C on Ga's site with added H near the interface of Al2O3 on GaN(0001), 3.3 Å into the GaN from interface 1, the Ga face, (0001), of GaN against Al2O3 / HSE06 (remark: one site in one model; includes a wider rearrangement of the stack; an unsure charge correction; the passivant doesn't stay bonded at the defect; not checked against measurements) / E_bind(H) referenced to H interstitial 5.1 Å deep in GaN, EF at valence-band maximum of GaN, positive for binding 0.00 eV